Calculations on the (130) face of KAu$_{3}$Cd$_{2}$ (Cmcm) with r²SCAN yield an E$_{surf}$ of 0.59 J m-2. Calculations on the (010) face of SrPdIn$_{4}$ (Cmcm) with r²SCAN yield an E$_{surf}$ of 0.76 J m-2. With r²SCAN+rVV10, we obtain for the (0001) surface of SnGeTe3 (P-31m) an E$_{surf}$ of 0.17 J m-2. Calculations on the (111) surface of Er2GaS (Cmcm) with r²SCAN+rVV10 yield an E$_{surf}$ of 1.14 J m-2. Calculations on the (10-11) face of CaCoIO$_{6}$ (P312) (nonmagnetic calculation) with r²SCAN (remark: may be polar) yield an E$_{surf}$ of 1.21 J m-2. Calculations on the (111) surface of CoGe2 (Cmce) (no spin) with GGA-PBEsol yield an E$_{surf}$ of 1.30 J m-2. With r²SCAN, we obtain for the (101) face of ScVP (Pnma) an E$_{surf}$ of 1.72 J m-2. Calculations on the (121) surface of Th4OsBi3 (P2/c) with r²SCAN+rVV10 yield an E$_{surf}$ of 0.87 J m-2. With r²SCAN, we obtain for the (22-1) face of Mo$_{6}$Fe$_{11}$C$_{5}$ (C2/m) an E$_{surf}$ of 2.54 J m-2. Calculations on the (110) face of tricalcium uranate (P2$_{1}$/c) with r²SCAN yield an E$_{surf}$ of 1.13 J m-2. Calculations on the (101) face of scandium(III) selenide (Pnma) with r²SCAN+rVV10 yield an E$_{surf}$ of 0.71 J m-2. Calculations on the (100) face of Cu$_{2}$ZnSnTe$_{2}$Se$_{2}$ (P1) with r²SCAN yield an E$_{surf}$ of 0.41 J m-2. Calculations on the (110) face of Ba$_{2}$CuSn$_{3}$ (Fmmm) with r²SCAN+rVV10 yield an E$_{surf}$ of 0.77 J m-2. With r²SCAN, we obtain for the (10-10) face of AlHf$_{3}$N$_{2}$ (P6$_{3}$/mmc) an E$_{surf}$ of 1.81 J m-2. With r²SCAN, we obtain for the (0001) surface of BaZrTeO6 (P-31c) an E$_{surf}$ of 0.71 J m-2. With r²SCAN+rVV10, we obtain for the (001) face of TmBi$_{2}$O$_{4}$Cl (P4/mmm) (remark: may be polar) an E$_{surf}$ of 1.22 J m-2.